DD-r2SCAN run on α-aluminum(III) oxide in No. 167, Ir atom occupying an Al lattice site, μ_tot(q = -2) = 2 μB, μ_tot(q = -3) = 1 μB (remark: one charge is never the lowest (negative U); the spin is unsure; such values missed their lab check) finished: relaxation energy (charge -2, from the geometry of charge -3) = 2.71 eV
r2SCAN+rVV10 run on substrate-free Hf0.5Zr0.5O2 film 5 cation layers thick, cut parallel to the (101) plane of the tetragonal P42/nmc crystal, indices based on a 3.6 × 3.6 × 5.2 Å unit cell, layered Hf/Zr ordering, 4 adsorbed HF per face, 45 Å² surface cell (remark: the same calculation in HSE06 missed its lab check; it may have no barrier to the lower form; sensitive to the arrangement of H; only metastable; the k-mesh can miss a band edge) finished: ionisation energy (from the bulk band edge, face with the higher vacuum level) = 7.32 eV, ionisation energy (from the bulk band edge, face with the lower vacuum level) = 7.29 eV
HSE06 on r2SCAN geometries run on amorphous indium gallium zinc oxide with an atomic ratio of In:Ga:Zn = 1:1:2, Zn atom (bonded to 5 O; 3.99 Å from the defect) at interstitial H (charge -1; as a hydroxyl; nearest metals Zn at 2.6 Å, Zn at 2.6 Å, Ga at 2.6 Å, Ga at 2.6 Å and In at 2.9 Å) (remark: such values missed their lab check; a learned potential made the glass; metals trap two of the electrons, and in HSE06 such forms are almost never as stable as charge +1; includes a lasting rearrangement of the glass) finished: quadrupole coupling C_Q of ⁶⁷Zn = 23.1 MHz
r2SCAN ΔSCF on r2SCAN+rVV10 geometries run on clean (111) surface of copper, surface Cu atom (bonded to 9 Cu, and to O of the adsorbate; 0.1 Å above the adsorbate-free surface's top heavy atom; one of 6 alike) beside reacted O3 (split into O2 (on Cu) and O (on Cu)), areal coverage of 1.14 per square nanometer (remark: other products may be lower) finished: core-level Cu 2p3/2 binding energy (from the Fermi level, calibrated to one measured line) = 932.41 eV, core-level Cu 2p3/2 binding-energy shift (relative to the substrate's own line) = -0.39 eV, initial-state part of the Cu 2p3/2 shift (relative to the substrate's own line) = -0.26 eV, final-state (screening) part of the Cu 2p3/2 shift (relative to the substrate's own line) = -0.13 eV
HSE06 ΔSCF on r2SCAN geometries run on amorphous indium gallium zinc oxide with an atomic ratio of In:Ga:Zn = 5:1:3, In atom (with a share of the trapped electrons; neighbours O at 2.15, 2.19, 2.23 and 2.34 Å; nearest metal Zn at 2.61 Å; 3.88 Å from the defect) at interstitial H (charge -1; as a hydroxyl; nearest metals Zn at 2.3 Å, Zn at 2.6 Å, Zn at 2.6 Å, In at 2.7 Å and Ga at 3.0 Å) (remark: not checked against measurements; a learned potential made the glass; it may ionize in a larger cell; metals trap two of the electrons, and in HSE06 such forms are almost never as stable as charge +1; without the cell's charged background, about 0.2 eV higher per unit of positive charge) finished: core-level In 3d binding-energy shift (relative to its element's mean in the defect-free film) = -0.33 eV
ωB97X-D3(BJ) run on gaseous CoCl(CO), name: carbonylchlorocobalt finished: Hirshfeld charge on the Co atom = 0.31 e, Hirshfeld charge on the Cl atom = -0.34 e, Hirshfeld charge on the carbonyl ligand = 0.03 e, Hirshfeld spin population on the Co atom = 2.06, Hirshfeld spin population on the Cl atom = 0.02, Hirshfeld spin population on the carbonyl ligand = -0.07
LAK run on LiIrIn2 in Fm-3m, r2SCAN structure finished: mean Fermi velocity = 10.0 ×10⁵ m/s
HSE06 on r2SCAN geometries run on amorphous indium gallium zinc oxide with an atomic ratio of In:Ga:Zn = 2:1:1, O atom (bonded to 1 In and 2 Ga at 1.89 to 2.05 Å), quenched, defect-free, sample ID 4 (remark: such values missed their lab check; a learned potential made the glass) finished: quadrupole coupling C_Q of ¹⁷O = 4.07 MHz
B3LYP-D4/C-PCM run on third transition structure along the Si–N scission pathway for the aqueous reaction of HF with silicon nitride modeled as a SiF3-NH2 cluster, 3 further explicit waters, etchant at 1 mol/L, associative path; at this point: Si-O forms finished: Si-N distance (bond to the leaving group) = 1.900 Å, magnitude of the imaginary frequency = 77 cm-1, Si-O distance (forming bond) = 3.068 Å, angle between the forming bond and the bond to the leaving group = 68 degrees
r2SCAN ΔSCF on r2SCAN+rVV10 geometries run on bare W(110), surface W atom (bonded to 10 W, and to C and O of the adsorbate; 0.2 Å above the adsorbate-free surface's top heavy atom; one of 2 alike) beside reacted acetic acid (split into C2H4O (on W) and O (on W)), coverage 0.88 per nm² (remark: its lab check passed, but had no case like this; other products may be lower) finished: core-level W 4f7/2 binding energy (from the Fermi level, calibrated to one measured line) = 31.42 eV, core-level W 4f7/2 binding-energy shift (relative to the substrate's own line) = 0.03 eV, initial-state part of the W 4f7/2 shift (relative to the substrate's own line) = 0.15 eV, final-state (screening) part of the W 4f7/2 shift (relative to the substrate's own line) = -0.12 eV
HSE06 run on nitrogen substituting for oxygen in amorphous InGaZnO4 generated with a cooling rate of 270 K/ps, fourfold-coordinated O site, originally 1.84 Å from Ga, 1.98 and 2.15 Å from two Zn, 2.20 Å from In (remark: a learned potential made the glass; not checked against measurements, and a related check on crystals missed; the RPA puts such levels lower in energy; one site in one model) finished: transition level below conduction band (+1/-1) = 1.16 eV
r2SCAN+rVV10 run on bare tetragonal W2N(001), of the β-Mo2N type, etch step Cl2(g) → Cl (on 1 W) + Cl (on 2 W) (Cl2 breaking its Cl-Cl bond), surface area of 1.46 nm² per cell (remark: the surface is metastable, as it has a lower form) finished: zero-point correction to the reaction energy (from the separated reactants to the product) = 0.05 eV
ωB97M-V without VV10//ωB97X-D3(BJ) run on gaseous ZrCpMe2, name: (cyclopentadienyl)dimethylzirconium (remark: not checked against measurements) finished: mean static electronic polarizability = 19.0 Å³
ωB97M-V/SMD//B3LYP-D4 run on aqueous cleavage of the Ge-N bond of Ge(OH)3-NHGeH3 (a cluster model of germanium oxynitride) by OH⁻, 3 additional explicit H₂O, etchant at 1 mol L⁻¹, associative reaction path (remark: this method missed its lab check) finished: Gibbs energy barrier at 25 °C (largest rise from the reactants or any minimum reached first) = 31.9 kJ/mol, log10 of the Eyring rate per bond in s⁻¹ (25 °C, 1 mol/L of etchant) = 7.2, log10 of the second-order Eyring rate constant per bond in L mol⁻¹ s⁻¹ (25 °C, dilute limit) = 7.2
r2SCAN on HSE06 geometries run on alpha-quartz silicon(IV) oxide, C atom occupying an O lattice site complexed with a C atom occupying a Si lattice site, charge -1, spin 1/2, about C1 symmetry, nucleus: O with 2 Si at 1.58 to 1.65 Å, 2.66 Å from the atom with the most spin (remark: this charge is never the stable one; in a test radical the isotropic part was over 25% off the all-electron value) finished: isotropic ¹⁷O hyperfine coupling a = -11.9 MHz, axial ¹⁷O hyperfine coupling b (A∥ = a + 2b) = -2.99 MHz
PBEsol ΔSCF on r2SCAN geometries run on 4H-SiC in P63mc, In on Si's site, 4H polytype, charge -1, on the Si site with 4 C at 1.89 to 1.90 Å, atom: C with 3 Si at 1.83 Å and 1 In at 2.12 Å, 2.1 Å from the defect (remark: such values missed their lab check) finished: core-level C 1s binding-energy shift (relative to the same site in the perfect crystal) = -0.99 eV, core-level C 1s binding-energy shift (relative to the mean over C's sites in the perfect crystal) = -0.96 eV
PBEsol + Kubo-Greenwood run on pentatungsten trisilicide in No. 140, Si randomly substituted for W, 6.2 defects per 100 lattice sites, i.e. 10% of the W sublattice, static lattice, directionally averaged (remark: not checked against measurements; spin-orbit coupling, which is left out, would probably raise it) finished: residual resistivity = 133 μΩ cm, residual resistivity per defect concentration = 21 μΩ cm per % of sites
HISS run on monoclinic zirconium(IV) oxide, S atom occupying an O lattice site, on O bonded to 3 Zr at 2.09 Å on average, magnetization 1 μB per cell at charge +3 and 0 μB per cell at charge +2, not the lowest-energy form at charge +2 (remark: it has rearranged away from the named sites; one charge is never the lowest (negative U); the host also self-traps holes; such barriers missed their lab check, and real ones can be far lower) finished: classical capture barrier from the configuration-coordinate curves (hole capture at charge +2) = 0.03 eV, Marcus capture barrier (hole capture at charge +2) = 0.02 eV
HSE06 run on O vacancy near the amorphous-Al2O3/bixbyite-In2O3(001) interface, 5.2 Å into the amorphous Al2O3 from interface 1, total charge +1, reaction: H in the O vacancy → the vacancy + H on a nearby anion (remark: one path at one site in one model; may include a change elsewhere in the stack; not checked against measurements) finished: forward barrier = 2.43 eV
PBE0-D3(BJ)//ωB97X-D3(BJ) run on gas-phase dissociation ReO3Me → ReO2Me + O (remark: not checked against measurements) finished: bond dissociation energy at 0 K = 6.54 eV
PBEsol ΔSCF on r2SCAN+rVV10 geometries run on pristine (010) facet of Pnma NiSi (smallest lattice constant b), Cl atom (bonded to Si, and to Si of the surface) of intact adsorbed SiCl4, areal coverage of 0.89 per square nanometer (remark: not checked against measurements; the thin slab distorts; the surface is metastable, as it has a lower form; at best metastable, as a reacted form is lower) finished: core-level Cl 2p3/2 binding-energy shift (relative to Cl bonded to Si in gaseous SiCl4, after adding the adsorbate-free surface's work function) = -2.31 eV
optB88-vdW//rev-vdW-DF2 run on reaction RhCp(CO)2* → RhCp(CO)* + CO* on Rh(111) precovered with 1.3 (Cp) per nm², in-plane cell area 1.57 nm² (remark: the same calculation in rev-vdW-DF2 missed its lab check on clean surfaces' barriers; it may split as it lands) finished: activation barrier from the adsorbed reactant = 0.12 eV
PBE0-D3(BJ)//ωB97X-D3(BJ) run on gas-phase ion-pair formation e⁻ + SnMe3(NCO) → SnMe2(NCO)⁺ + CH3⁻ + e⁻ (remark: not checked against measurements) finished: thermochemical threshold energy at 0 K = 9.88 eV
HSE06 ΔSCF run on amorphous InGa3Zn2O8 with an amorphous HfO2 overlayer, O atom (bonded to 2 Ga at 1.93 to 2.00 Å, 1 Zn at 1.97 Å and 1 In at 2.36 Å; 2.4 Å from the defect's centre; 4.7 Å into the amorphous InGa3Zn2O8 from the interface) at an O vacancy (charge 0; 4.1 Å into the amorphous InGa3Zn2O8 from the interface) in a stack (remark: atoms' shifts narrowly missed their lab check; one small model of the interface; includes a wider rearrangement of the stack) finished: core-level O 1s binding-energy shift (relative to the mean line inside the amorphous InGa3Zn2O8 without the defect) = 0.37 eV